First-principles data

Sb–La pair (neutral atoms, isolated), lowest electronic state found, relative to the separated-atom limit / scalar-relativistic MP2 (remark: not checked against measurements) / interaction energy (0.45 Å apart) 5117.3 eV / interaction energy (0.5 Å apart) 3748.6 eV / interaction energy (0.6 Å apart) 2057.5 eV / interaction energy (0.7 Å apart) 1232.2 eV / interaction energy (0.8 Å apart) 779.8 eV / interaction energy (1 Å apart) 323.3 eV